Calculated properties

According to r2SCAN meta-GGA, CuZr₂MoN₄ in P1̄, #2 has a volumetric mass density of 6.68 g/cm3, an E_compound − E_competing phases of 99 meV/atom, a cohesive energy of the solid of 6.13 eV/atom and a DOS at E_F of 0.04 per eV per atom.

According to the learned potential PET-MAD, at its own relaxed structure and not DFT's, BeAl₂Ge₂As₄ in P3m1, #156 has a volume after relaxation with a machine learning potential of 20.24 Å³ per atom, a formation energy from a machine learning potential at its own optimized geometries of -0.085 eV/atom and a machine-learned force field energy above the hull of competing phases at MLFF-optimised geometries of 291 meV/atom.

According to r2SCAN meta-GGA, Rh3F4 in P-1 has an enthalpy of formation of -1.30 eV/atom.

At the r2SCAN+rVV10 level, Zn2ZrS4 in Pnnm shows an enthalpy of formation of -1.29 eV/atom.

According to r2SCAN meta-GGA, BaMn₃FeF₁₁ in R3c, #161 has a maximum local magnetic moment of 4.18 Bohr magnetons, a saturation magnetization of 0.51 T and an energy of the lowest non-ferromagnetic order relative to the ferromagnetic state of -80 meV per magnetic atom.

According to r2SCAN meta-GGA, marcasite-type nickel diselenide in Pnnm, #58 has a volumetric mass density of 6.43 g/cm3, an E_compound − E_competing phases of -32 meV/atom and a cohesive energy of the solid of 3.56 eV/atom. Experiment gives it a density of 6.72 g/cm³ (kullerudite, calculated from cell, X-ray).

According to r2SCAN+U, Li₈Mn₃Ge₄O₁₅ in P1, #1 has an enthalpy of formation of -2.13 eV/atom.

According to r2SCAN+U, ZnMn₄O₅ in P6₃mc, #186 has a V/N of 13.0 Å³ per atom.

According to r2SCAN meta-GGA, Mg3O2 in P3m1 has a volumetric mass density of 2.29 g/cm3, an E_compound − E_competing phases of 282 meV/atom, a cohesive energy of the solid of 4.26 eV/atom and a DOS at E_F of 0.11 per eV per atom.

According to r2SCAN meta-GGA, Ti₂Pd₂In (310) in P4/mbm, #127 has a specific surface energy of 1.61 J/m2.

At the r2SCAN meta-GGA level, MnCoAl in P4mm, #99 shows a shear modulus μ of 90 GPa and a Young's modulus of 215 GPa.

According to r2SCAN meta-GGA, Cu₃SiTe in P2/c, #13 has a net magnetic moment μ of 0.00 Bohr magnetons per atom.

At the r2SCAN+U level, InGaV2O6 in P-3m1 shows a calculated smallest direct gap of 0.86 eV.

At the HSE06 hybrid DFT level, Th₂SbON in P3m1, #156 shows a calculated smallest direct gap of 0.44 eV.

According to r2SCAN meta-GGA, Fe5Co3 in Im-3m has a V/N of 11.4 Å³ per atom.

According to r2SCAN+U, TaWO₅ in Pba2, #32 has a V/N of 12.4 Å³ per atom.